Calculated properties

crystal	case	theory	remark	result
the gas-phase reaction Mn(mmp)2 → Mn(mmp) + mmp	mmp: 1-methoxy-2-methyl-2-propoxo	a collision-limit estimate on r2SCAN-D4//PBE0-D3(BJ)	not checked against measurements	log10 k<sub>∞</sub> (s⁻¹), upper bound, 200 °C -22.4; log10 k<sub>∞</sub> (s⁻¹), upper bound, 300 °C -14.8; log10 k<sub>∞</sub> (s⁻¹), upper bound, 400 °C -9.5
gas-phase reaction AsH2(hmds) → AsH2 + hmds	hmds: bis(trimethylsilyl)amido	a collision-limit estimate on ωB97M-V//PBE0-D3(BJ)	not checked against measurements	log10 k<sub>∞</sub> (s⁻¹), upper bound, 200 °C -11.7; log10 k<sub>∞</sub> (s⁻¹), upper bound, 300 °C -6.3; log10 k<sub>∞</sub> (s⁻¹), upper bound, 400 °C -2.5
the gas-phase reaction InMe2(iPr-amd) → InMe2 + iPr-amd	iPr-amd: N,N'-diisopropylacetamidinato	a collision-limit estimate on ωB97M(2)//PBE0-D3(BJ)	not checked against measurements	log10 k<sub>∞</sub> (s⁻¹), upper bound, 200 °C -20.9; log10 k<sub>∞</sub> (s⁻¹), upper bound, 300 °C -13.6; log10 k<sub>∞</sub> (s⁻¹), upper bound, 400 °C -8.5
gas-phase reaction Se(CF3)Cl → SeCl + CF3	-	a collision-limit estimate on ωB97M(2)//PBE0-D3(BJ)	not checked against measurements	log10 k<sub>∞</sub> (s⁻¹), upper bound, 200 °C -9.4; log10 k<sub>∞</sub> (s⁻¹), upper bound, 300 °C -4.6; log10 k<sub>∞</sub> (s⁻¹), upper bound, 400 °C -1.3
gas-phase reaction Pt(CO)3(PF3) → Pt(CO)2(PF3) + CO	-	a collision-limit estimate on ωB97M(2)//PBE0-D3(BJ)	not checked against measurements	log10 k<sub>∞</sub> (s⁻¹), upper bound, 200 °C 11.0; log10 k<sub>∞</sub> (s⁻¹), upper bound, 300 °C 12.4
gas-phase reaction TiF2Cl2 → TiFCl2 + F	-	a collision-limit estimate on PBE0-D3(BJ)	not checked against measurements	log10 k<sub>∞</sub> (s⁻¹), upper bound, 200 °C -40.0; log10 k<sub>∞</sub> (s⁻¹), upper bound, 300 °C -30.0; log10 k<sub>∞</sub> (s⁻¹), upper bound, 400 °C -23.0
gas-phase reaction TaCl(NH2)4 → TaCl(NH2)3 + NH2	-	a collision-limit estimate on ωB97M-V//PBE0-D3(BJ)	not checked against measurements	log10 k<sub>∞</sub> (s⁻¹), upper bound, 200 °C -20.2; log10 k<sub>∞</sub> (s⁻¹), upper bound, 300 °C -13.4; log10 k<sub>∞</sub> (s⁻¹), upper bound, 400 °C -8.6
the gas-phase reaction InHCl2 → InCl2 + H	-	a collision-limit estimate on PBE0-D3(BJ)	not checked against measurements	log10 k<sub>∞</sub> (s⁻¹), upper bound, 200 °C -13.2; log10 k<sub>∞</sub> (s⁻¹), upper bound, 300 °C -8.0; log10 k<sub>∞</sub> (s⁻¹), upper bound, 400 °C -4.4
gas-phase reaction [AlCl2(OEt)]2 → 2 AlCl2(OEt)	-	a collision-limit estimate on ωB97M(2)//PBE0-D3(BJ)	not checked against measurements	log10 k<sub>∞</sub> (s⁻¹), upper bound, 200 °C -11.2; log10 k<sub>∞</sub> (s⁻¹), upper bound, 300 °C -5.5; log10 k<sub>∞</sub> (s⁻¹), upper bound, 400 °C -1.5
the gas-phase reaction [In(NEt2)3]2 → 2 In(NEt2)3	-	a collision-limit estimate on ωB97M-V//PBE0-D3(BJ)	not checked against measurements	log10 k<sub>∞</sub> (s⁻¹), upper bound, 200 °C 2.3; log10 k<sub>∞</sub> (s⁻¹), upper bound, 300 °C 5.7; log10 k<sub>∞</sub> (s⁻¹), upper bound, 400 °C 8.1
gas-phase reaction [Sn(OH)4]2 → 2 Sn(OH)4	-	a collision-limit estimate on ωB97M-V//PBE0-D3(BJ)	not checked against measurements	log10 k<sub>∞</sub> (s⁻¹), upper bound, 200 °C 6.5; log10 k<sub>∞</sub> (s⁻¹), upper bound, 300 °C 8.9; log10 k<sub>∞</sub> (s⁻¹), upper bound, 400 °C 10.6
gas-phase reaction CoCp(CO)(OH2) → CoCp(CO) + H2O	-	a collision-limit estimate on r2SCAN-D4//PBE0-D3(BJ)	not checked against measurements; a ground state's spin is unsure	log10 k<sub>∞</sub> (s⁻¹), upper bound, 200 °C 12.9
gas-phase reaction SbMe2(NCO) → SbMe2 + NCO	-	a collision-limit estimate on PBE0-D3(BJ)	not checked against measurements	log10 k<sub>∞</sub> (s⁻¹), upper bound, 200 °C -19.3; log10 k<sub>∞</sub> (s⁻¹), upper bound, 300 °C -12.7; log10 k<sub>∞</sub> (s⁻¹), upper bound, 400 °C -8.1
the gas-phase reaction SnCl3 → SnCl2 + Cl	-	a collision-limit estimate on ωB97M-V//PBE0-D3(BJ)	not checked against measurements	log10 k<sub>∞</sub> (s⁻¹), upper bound, 200 °C -3.9; log10 k<sub>∞</sub> (s⁻¹), upper bound, 300 °C -0.3; log10 k<sub>∞</sub> (s⁻¹), upper bound, 400 °C 2.1
gas-phase reaction SnCl4(PMe3) → SnCl4 + PMe3	-	a collision-limit estimate on ωB97M(2)//PBE0-D3(BJ)	not checked against measurements	log10 k<sub>∞</sub> (s⁻¹), upper bound, 200 °C 9.4; log10 k<sub>∞</sub> (s⁻¹), upper bound, 300 °C 10.9; log10 k<sub>∞</sub> (s⁻¹), upper bound, 400 °C 12.0
gas-phase reaction P(OH)3 → P(OH)2 + OH	-	a collision-limit estimate on ωB97M-V//PBE0-D3(BJ)	not checked against measurements	log10 k<sub>∞</sub> (s⁻¹), upper bound, 200 °C -30.3; log10 k<sub>∞</sub> (s⁻¹), upper bound, 300 °C -21.8; log10 k<sub>∞</sub> (s⁻¹), upper bound, 400 °C -15.8
gas-phase reaction Mo(OEt)5 → Mo(OEt)4 + OEt	-	a collision-limit estimate on PBE0-D3(BJ)	not checked against measurements	log10 k<sub>∞</sub> (s⁻¹), upper bound, 200 °C -10.8; log10 k<sub>∞</sub> (s⁻¹), upper bound, 300 °C -5.2; log10 k<sub>∞</sub> (s⁻¹), upper bound, 400 °C -1.3
gas-phase reaction La(thd)3 → La(thd)2 + thd	thd: 2,2,6,6-tetramethyl-3,5-heptanedionato	a collision-limit estimate on ωB97M-V//PBE0-D3(BJ)	not checked against measurements; the functionals disagree widely	log10 k<sub>∞</sub> (s⁻¹), upper bound, 200 °C -35.9; log10 k<sub>∞</sub> (s⁻¹), upper bound, 300 °C -25.7; log10 k<sub>∞</sub> (s⁻¹), upper bound, 400 °C -18.6
gas-phase reaction BCl2(OtBu) → BCl2 + OtBu	-	a collision-limit estimate on ωB97M(2)//PBE0-D3(BJ)	not checked against measurements	log10 k<sub>∞</sub> (s⁻¹), upper bound, 200 °C -43.2; log10 k<sub>∞</sub> (s⁻¹), upper bound, 300 °C -32.2; log10 k<sub>∞</sub> (s⁻¹), upper bound, 400 °C -24.5
the gas-phase reaction Fe(CO)5 → Fe(CO)4 + CO	-	a collision-limit estimate on PBE0-D3(BJ)	not checked against measurements; a ground state's spin is unsure	log10 k<sub>∞</sub> (s⁻¹), upper bound, 200 °C 2.3; log10 k<sub>∞</sub> (s⁻¹), upper bound, 300 °C 5.3; log10 k<sub>∞</sub> (s⁻¹), upper bound, 400 °C 7.4
gas-phase reaction AlCl2(NiPr2) → AlCl2 + NiPr2	-	a collision-limit estimate on r2SCAN-D4//PBE0-D3(BJ)	not checked against measurements	log10 k<sub>∞</sub> (s⁻¹), upper bound, 200 °C -18.5; log10 k<sub>∞</sub> (s⁻¹), upper bound, 300 °C -11.7; log10 k<sub>∞</sub> (s⁻¹), upper bound, 400 °C -7.0
gas-phase reaction GeH3(NEtMe) → GeH3 + NEtMe	-	a collision-limit estimate on r2SCAN-D4//PBE0-D3(BJ)	not checked against measurements	log10 k<sub>∞</sub> (s⁻¹), upper bound, 200 °C -10.2; log10 k<sub>∞</sub> (s⁻¹), upper bound, 300 °C -5.2; log10 k<sub>∞</sub> (s⁻¹), upper bound, 400 °C -1.7
the gas-phase reaction MoF2Cl3 → MoF2Cl2 + Cl	-	a collision-limit estimate on ωB97M(2)//PBE0-D3(BJ)	not checked against measurements	log10 k<sub>∞</sub> (s⁻¹), upper bound, 200 °C -7.7; log10 k<sub>∞</sub> (s⁻¹), upper bound, 300 °C -3.3; log10 k<sub>∞</sub> (s⁻¹), upper bound, 400 °C -0.3
gas-phase reaction SnMe3Cl → SnMe2Cl + Me	-	a collision-limit estimate on ωB97M(2)//PBE0-D3(BJ)	not checked against measurements	log10 k<sub>∞</sub> (s⁻¹), upper bound, 200 °C -14.0; log10 k<sub>∞</sub> (s⁻¹), upper bound, 300 °C -8.3; log10 k<sub>∞</sub> (s⁻¹), upper bound, 400 °C -4.3
gas-phase reaction ZnCl(OiPr) → Zn(OiPr) + Cl	-	a collision-limit estimate on ωB97M(2)//PBE0-D3(BJ)	not checked against measurements	log10 k<sub>∞</sub> (s⁻¹), upper bound, 200 °C -31.4; log10 k<sub>∞</sub> (s⁻¹), upper bound, 300 °C -23.0; log10 k<sub>∞</sub> (s⁻¹), upper bound, 400 °C -17.1
the gas-phase reaction YCl2(hmds) → YCl2 + hmds	hmds: bis(trimethylsilyl)amido	a collision-limit estimate on r2SCAN-D4//PBE0-D3(BJ)	not checked against measurements	log10 k<sub>∞</sub> (s⁻¹), upper bound, 200 °C -31.7; log10 k<sub>∞</sub> (s⁻¹), upper bound, 300 °C -22.4; log10 k<sub>∞</sub> (s⁻¹), upper bound, 400 °C -15.9
the gas-phase reaction CrCl4 → CrCl3 + Cl	-	a collision-limit estimate on ωB97M(2)//PBE0-D3(BJ)	not checked against measurements	log10 k<sub>∞</sub> (s⁻¹), upper bound, 200 °C -12.9; log10 k<sub>∞</sub> (s⁻¹), upper bound, 300 °C -7.7; log10 k<sub>∞</sub> (s⁻¹), upper bound, 400 °C -4.0
gas-phase reaction InMe3(NH3) → InMe3 + NH3	-	a collision-limit estimate on r2SCAN-D4//PBE0-D3(BJ)	not checked against measurements	log10 k<sub>∞</sub> (s⁻¹), upper bound, 200 °C 9.9; log10 k<sub>∞</sub> (s⁻¹), upper bound, 300 °C 11.1; log10 k<sub>∞</sub> (s⁻¹), upper bound, 400 °C 11.9
gas-phase reaction ZnH(tBu) → ZnH + tBu	-	a collision-limit estimate on ωB97M(2)//PBE0-D3(BJ)	not checked against measurements	log10 k<sub>∞</sub> (s⁻¹), upper bound, 200 °C -9.7; log10 k<sub>∞</sub> (s⁻¹), upper bound, 300 °C -4.8; log10 k<sub>∞</sub> (s⁻¹), upper bound, 400 °C -1.3
gas-phase reaction Ba(acnac)2 → Ba(acnac) + acnac	acnac: 4-methylamino-3-penten-2-onato	a collision-limit estimate on r2SCAN-D4//PBE0-D3(BJ)	not checked against measurements	log10 k<sub>∞</sub> (s⁻¹), upper bound, 200 °C -24.6; log10 k<sub>∞</sub> (s⁻¹), upper bound, 300 °C -16.8; log10 k<sub>∞</sub> (s⁻¹), upper bound, 400 °C -11.3
gas-phase reaction HfF4(NHMe2) → HfF4 + HNMe2	-	a collision-limit estimate on ωB97M-V//PBE0-D3(BJ)	not checked against measurements	log10 k<sub>∞</sub> (s⁻¹), upper bound, 200 °C 5.1; log10 k<sub>∞</sub> (s⁻¹), upper bound, 300 °C 7.4; log10 k<sub>∞</sub> (s⁻¹), upper bound, 400 °C 8.9
gas-phase reaction Bi(nPr)3 → Bi(nPr)2 + nPr	-	a collision-limit estimate on CCSD(T)//PBE0-D3(BJ)	not checked against measurements	log10 k<sub>∞</sub> (s⁻¹), upper bound, 200 °C -2.3; log10 k<sub>∞</sub> (s⁻¹), upper bound, 300 °C 1.8; log10 k<sub>∞</sub> (s⁻¹), upper bound, 400 °C 4.6